Simulation summary

* LaGaSi2 (space group P-3m1, no. 164): r²SCAN ρλ along the worst axis 53.9 ×10⁻¹⁶ Ω m²
* Ti2MnNi2Al5 (space group P4/mbm, no. 127): r²SCAN ρλ along the worst axis 32.9 ×10⁻¹⁶ Ω m²
* Ca3Cu3Ag (space group C2/m, no. 12): r²SCAN ρλ along the worst axis 23.1 ×10⁻¹⁶ Ω m²
* MgTi4Ir5 (space group P4/mmm, no. 123): r²SCAN ρλ along the worst axis 18.6 ×10⁻¹⁶ Ω m²
* LaMg6Zn6 (space group Immm): r²SCAN ρλ along the worst axis 27.8 ×10⁻¹⁶ Ω m²
* Sc2ZrCo (space group Pnma, no. 62): r²SCAN ρλ along the worst axis 31.0 ×10⁻¹⁶ Ω m²
* CaAg2Au4Ga (space group R-3m): r²SCAN ρλ along the worst axis 20.3 ×10⁻¹⁶ Ω m²
* SrY3Al8 (space group R3m, no. 160): r²SCAN ρλ along the worst axis 19.8 ×10⁻¹⁶ Ω m²
* CaMg2Cu (space group P4/nmm, no. 129): r²SCAN ρλ along the worst axis 12.3 ×10⁻¹⁶ Ω m²
* PdPt3Zn4 (space group I4/mmm): r²SCAN ρλ along the worst axis 15.5 ×10⁻¹⁶ Ω m²
* Hf5MnRu4 (space group P4/mmm): r²SCAN ρλ along the worst axis 37.2 ×10⁻¹⁶ Ω m², current spin polarisation P 0.0 %
* LaRh2Cu3 (space group P6/mmm, no. 191): r²SCAN ρλ along the worst axis 18.0 ×10⁻¹⁶ Ω m²
* YMg4Cu2 (space group Cmmm, no. 65): r²SCAN ρλ along the worst axis 12.3 ×10⁻¹⁶ Ω m²
* Hf6Rh5Pd (space group Immm): r²SCAN ρλ along the worst axis 17.3 ×10⁻¹⁶ Ω m²
* Sc2PtAu (space group Amm2): r²SCAN ρλ along the worst axis 19.5 ×10⁻¹⁶ Ω m²
* Fr6At2Br3 (space group C2/m, no. 12): r2SCAN+rVV10 ρλ along the worst axis 419 ×10⁻¹⁶ Ω m², current spin polarisation P -58 %
* Zr2Pd3Cu (space group P4mm, no. 99): r²SCAN ρλ along the worst axis 27.9 ×10⁻¹⁶ Ω m²
* Y2NiSi3 (space group Fmmm): r²SCAN ρλ along the worst axis 21.5 ×10⁻¹⁶ Ω m²
* AuIn2Ga (space group R3m, no. 160): r²SCAN ρλ along the worst axis 11.6 ×10⁻¹⁶ Ω m²
* Sc6PtAs2Se3 (space group C2/m): r²SCAN ρλ along the worst axis 40.7 ×10⁻¹⁶ Ω m²
* Ag3In (space group C2/m, no. 12): r²SCAN ρλ along the worst axis 11.1 ×10⁻¹⁶ Ω m²
* Ca3Ru2Ge7 (space group Cmmm, no. 65): r²SCAN ρλ along the worst axis 45.8 ×10⁻¹⁶ Ω m²
* K4AtO6 (space group R-3c, no. 167): r²SCAN ρλ along the worst axis 232 ×10⁻¹⁶ Ω m², current spin polarisation P -100 %
* Sc2NiSi3 (space group Fmmm): r²SCAN ρλ along the worst axis 19.3 ×10⁻¹⁶ Ω m²
* La2MnGe3 (space group Fmmm): r²SCAN ρλ along the worst axis 47.3 ×10⁻¹⁶ Ω m²
* Y5PdSe4 (space group C2/m, no. 12): r²SCAN ρλ along the worst axis 47.9 ×10⁻¹⁶ Ω m²
* Ti2CrNiRh2Al2 (space group P-4m2, no. 115): r²SCAN ρλ along the worst axis 20.2 ×10⁻¹⁶ Ω m², current spin polarisation P 20 %
* Zr2O (space group P-31m, no. 162): r²SCAN ρλ along the worst axis 43.6 ×10⁻¹⁶ Ω m²
* Rh3PtBi4 (space group P2/m, no. 10): r²SCAN ρλ along the worst axis 13.2 ×10⁻¹⁶ Ω m²
* La8ZnBi5 (space group I-4, no. 82): r2SCAN+rVV10 ρλ along the worst axis 59.6 ×10⁻¹⁶ Ω m², current spin polarisation P 23 %
* La2CuZn7 (space group P-4m2): r²SCAN ρλ along the worst axis 20.9 ×10⁻¹⁶ Ω m²
* ScIr5P (space group P4/mmm, no. 123): r²SCAN ρλ along the worst axis 10.1 ×10⁻¹⁶ Ω m²